Simulation summary

| compound | case | method | radial distance R of the 4 nearest Ga atoms from Fe [Å] | Fe–Ga bond-stretching force constant (4 nearest Ga neighbours) [eV/Å²] | radial distance R of the 6 nearest As atoms from Fe [Å] | Fe–As bond-stretching force constant (6 nearest As neighbours) [eV/Å²] |
|---|---|---|---|---|---|---|
| cubic gallium(III) arsenide | interstitial iron atom (Fe_i), neutral, 2 unpaired electrons | DFT-PBEsol | 2.51 | 2.6 | 2.85 | 0.6 |